LiTiO2 [I4_1/amd] | r²SCAN | formation enthalpy -2.88 eV/atom
Ga2Al2Sb3As [Fmm2] | GGA-PBEsol | formation enthalpy -0.16 eV/atom
LiGd3Ag4 [Im-3m] | GGA-PBEsol | ρ 8.489 g/cc | mean distance to the closest neighbouring atom 3.069 Å | lattice parameter along the a axis 7.088 Å | average bond length from Gd to its 8 closest atoms 3.069 Å | average bond length from Li to its 8 closest atoms 3.069 Å
TiTa2N3 [I4/mmm], (0 0 1) surface plane, 19.5 Å thick | vdW-DF-cx (remark: doubtful: it includes the strain energy of another functional's geometry) | surface energy 1.54 J/m^2